First-principles data

crystal & space group & functional & absorption cross section per unit volume of a small sphere in water from 400 to 700 nm [μm²/μm³] & absorption cross section per unit volume of a small sphere in water from 700 to 1350 nm [μm²/μm³] \\
\hline
zincblende gallium bismuthide & - & r2SCAN+rVV10 & 10 & 4.4 \\
tetragonal Hf$_{2}$TiAgC & P4/mmm, tetragonal & DFT-r2SCAN & 13 & 4.9 \\
Sn4As2P & I-42m & r2SCAN+rVV10 & 12 & 4.0 \\
cubic LaScAgGa & F-43m, cubic & DFT-r2SCAN & 15 & 6.1 \\
L12 Cu$_{3}$Zn & - & DFT-r2SCAN & 29 & 0.70 \\
MoGa & P4/nmm & DFT-r2SCAN & 6.1 & 3.9 \\
cubic Ba$_{2}$SmReO$_{6}$ & Fm-3m, cubic & DFT-r2SCAN & 0.33 & 11 \\
hexagonal Mg$_{3}$PtAu$_{2}$Ga$_{3}$ & P-62m, hexagonal & DFT-r2SCAN & 18 & 3.0 \\
rhombohedral Sr$_{4}$Zn$_{3}$ & R-3m, rhombohedral & DFT-r2SCAN & 45 & 6.7 \\
monoclinic RhTi$_{6}$S$_{12}$ & C2/m, monoclinic & DFT-r2SCAN & 16 & 6.5 \\
tetragonal SrY$_{2}$InO & P4/mmm, tetragonal & DFT-r2SCAN & 22 & 3.8 \\
monoclinic La$_{3}$Rh$_{4}$Si$_{2}$ & C2/m, monoclinic & DFT-r2SCAN & 14 & 4.6 \\
monoclinic NbNiB & C2/m, monoclinic & DFT-r2SCAN & 12 & 4.8 \\
trigonal V$_{2}$CSe$_{2}$ & P-3m1, trigonal & r2SCAN+rVV10 & 11 & 4.9 \\
orthorhombic Au$_{5}$Al$_{2}$Bi & Immm, orthorhombic & DFT-r2SCAN & 14 & 3.2 \\
BiScS2 & R-3m & DFT-r2SCAN & 15 & 14 \\
monoclinic Ca$_{2}$Cu$_{2}$Sn & C2/c, monoclinic & DFT-r2SCAN & 25 & 5.2 \\
V2Fe3Si & P63/mmc & DFT-r2SCAN & 10 & 4.0 \\
Sc4Ir2Ga & R-3m & DFT-r2SCAN & 15 & 6.1 \\
tetragonal Cu$_{3}$SiO$_{4}$ & I-42m, tetragonal & DFT-r2SCAN & 4.9 & 12 \\
orthorhombic Sc$_{5}$Rh$_{6}$Sn & Cmmm, orthorhombic & DFT-r2SCAN & 18 & 6.3 \\
trigonal LaY$_{3}$Pt$_{8}$ & P3m1, trigonal & DFT-r2SCAN & 13 & 4.6 \\
BaPd2As2 & I4/mmm & DFT-r2SCAN & 23 & 9.7 \\
tetragonal YRh$_{3}$P & I4mm, tetragonal & DFT-r2SCAN & 14 & 4.2 \\